DFT results

Formula & Symmetry & Theory & Result \\
\hline
SrAcFeTaO6 & P21 & harmonic phonons (r²SCAN+U, with PBEsol+U's Born charges) & lowest optical phonon frequency at Γ from r2SCAN+U (negative if imaginary) 65 cm^-1; r2SCAN+U wavenumber of the highest optical mode at Γ excluding the non-analytical term 781 cm^-1; lowest phonon frequency at cell-doubling wave vectors (r2SCAN+U, negative if imaginary) 41 cm^-1; r2SCAN+U most negative phonon frequency (0 if no imaginary modes) 0 cm^-1; highest lattice vibrational frequency from r2SCAN with a Hubbard U correction 781 cm^-1; mean phonon wavenumber at the r²SCAN+U level 298 cm^-1 \\
cubic Gd$_2$Mn$_2$O$_7$ & #227 & harmonic phonons (r²SCAN+U, with PBEsol+U's Born charges) & lowest optical phonon frequency at Γ from r2SCAN+U (negative if imaginary) 49 cm^-1; r2SCAN+U wavenumber of the highest optical mode at Γ excluding the non-analytical term 673 cm^-1; lowest phonon frequency at cell-doubling wave vectors (r2SCAN+U, negative if imaginary) 51 cm^-1; r2SCAN+U most negative phonon frequency (0 if no imaginary modes) 0 cm^-1; highest lattice vibrational frequency from r2SCAN with a Hubbard U correction 702 cm^-1; mean phonon wavenumber at the r²SCAN+U level 364 cm^-1 \\
tetragonal KO$_6$U$_2$ & #99 & harmonic phonons (r²SCAN+U, with PBEsol+U's Born charges) & lowest optical phonon frequency at Γ from r2SCAN+U (negative if imaginary) 66 cm^-1; r2SCAN+U wavenumber of the highest optical mode at Γ excluding the non-analytical term 753 cm^-1; lowest phonon frequency at cell-doubling wave vectors (r2SCAN+U, negative if imaginary) -137 cm^-1; r2SCAN+U most negative phonon frequency (0 if no imaginary modes) -137 cm^-1; highest lattice vibrational frequency from r2SCAN with a Hubbard U correction 839 cm^-1 \\